Simulation summary

[PBEsol on HSE06 bands with spin–orbit coupling] rock-salt MgS: electron mobility at 300 K (mean over directions) = 141.8 cm²/(V s)
[PBEsol on HSE06 bands with spin–orbit coupling] B₃N₂As (I-4m2, #119), (001)-plane biaxial strain: +1.6%: electron mobility at 300 K (mean over directions) = 453.1 cm²/(V s), electron mobility at 300 K (in the strained plane, on average) = 628.0 cm²/(V s), electron mobility at 300 K (normal to the strained plane) = 103.4 cm²/(V s), hole mobility at 300 K (mean over directions) = 113.3 cm²/(V s), hole mobility at 300 K (in the strained plane, on average) = 149.0 cm²/(V s), hole mobility at 300 K (normal to the strained plane) = 41.98 cm²/(V s)